crystal; system; functional; remark; result
reconstructed clean β-Si₃N₄(0001); one impact of a neutral 5 eV O atom, normal impact, 0.1 Å off the highest Si site, straight-line path 0.10 Å from an Si 0.6 Å beneath the top and 1.66 Å from an N at the top, slab temperature 0 K; r2SCAN molecular dynamics; "the total energy wasn't well conserved; one trajectory, not a mean"; "E_kin of the remaining atoms at the final time step (240 fs) 2.83 eV; potential-energy increase ΔEp in the final frame, at 240 fs -1.03 eV; heat carried away to the surrounding material via damping during the entire 240 fs simulation 3.48 eV"
solid Fe(C9H10BN6)2 (C9H10BN6 has SMILES c1cnn([BH-](n2cccn2)n2cccn2)c1); molecular crystal, space group P42/ncm, Z = 4 in the primitive cell; PBE0-D4//rev-vdW-DF2; "the same calculation in rev-vdW-DF2 missed its lab check on differences between like compounds; melting and decomposition are ignored; this method overstates metal-organics' vapor pressures, on average over tenfold"; "decadic logarithm of the saturation pressure p_sat in Pa at 25 °C -7.1; decadic logarithm of the saturation pressure p_sat in Pa at 175 °C 0.7; decadic logarithm of the saturation pressure p_sat in Pa at 225 °C 2.3; decadic logarithm of the saturation pressure p_sat in Pa at 275 °C 3.5; temperature for a sublimation pressure of 1 Torr 493 K"
decomposition of adsorbed CH₃CCCHCCHCH to adsorbed CHCHCCHC and adsorbed CH₃C on Co/Si-terminated CoSi₂(110); -; optB88-vdW//rev-vdW-DF2; the same calculation in rev-vdW-DF2 missed its lab check; intrinsic activation energy of the surface step, from the adsorbed reactant 1.09 eV
gaseous B(CF3)2; name: bis(trifluoromethyl)boron; binary-encounter-Bethe (BEB) theory on G0W0 levels//ωB97X-D3(BJ); not checked against measurements; electron energy at the ionization cross section maximum 114 eV
cleavage of the Si–H bond in the SiH(GeH₃)(OH)–H cluster model of SiGe by HF₂⁻ in aqueous solution; 3 added explicit waters, c(etchant) = 1 mol/L, along the associative path; PBE0-D3(BJ)/SMD//B3LYP-D4; this method missed its lab check; "Gibbs free energy barrier at 25 °C (largest rise from the reactants or any preceding minimum) 59.0 kJ mol⁻¹; log10 of the per-bond transition state theory rate in s⁻¹ at 25 °C in 1 M etchant 2.5"
interstitial hydrogen in amorphous indium silicon oxide (In:Si = 14:1); -; HSE06; "a learned potential made the glass; the activation energy is too high, to judge by measurements on In-Ga-Zn oxides"; sample-to-sample standard deviation of the long-range migration barrier out of the deepest site, charge state +1 0.12 eV
shorted metal-ferroelectric-metal structure of Pca2_1 ZrO₂(001) with W(110) as top and bottom electrodes; 8 cation planes thick, bcc W strained to fit the film, abrupt single-domain model, polarization counted from cubic fluorite, polarized from bottom to top, with one O moved from the film's outermost layer into the electrode at the top interface, one per 80 Å², neutral cell, planes counted from the interface that the polarization points away from; r2SCAN+rVV10; not checked against measurements; "average Bader charge of the cations in cation plane 7 2.67 e; average Bader charge of the cations in cation plane 8 2.22 e"
amorphous indium gallium zinc oxide with an atomic ratio of In:Ga:Zn = 2:1:3; In atom (bonded to 6 O at 2.14 to 2.25 Å), pristine, quenched model 5; r2SCAN; "such values missed their lab check, which had only other elements; a learned potential made the glass"; "indium-115 quadrupolar coupling C_Q 114 MHz; EFG asymmetry parameter η 0.79"